Calculated properties

Ca5LaAg4Ga2 (I4mm), far pair by DFT-HSE06 (remark: doubtful: it includes the strain energy of another functional's geometry) => binding energy E$_{b}$ of the defect pair (negative for attraction) -0.366 eV